DFT results

Calculations on a (110) slab of CaLaCd₂ (Fm-3m, No. 225) (8.1 Å film) with PBE+D4 (remark: doubtful: it includes the strain energy of another functional's geometry) yield a surface energy of 0.9 J/m2.

With PET-OMAD-S (machine-learned potential), we obtain for a (100) slab of FeB-type TiSi (9.6 Å film) a surface energy of 2.5 J/m2.